| Formula | Space group | Functional | Crystal density [g cm⁻³] | Energy above the convex hull of competing phases [meV/atom] | Cohesion energy [eV per atom] |
|---|---|---|---|---|---|
| K2C2O4·H2O | C2/c | DFT-r2SCAN | 2.20 | 46 | 4.77 |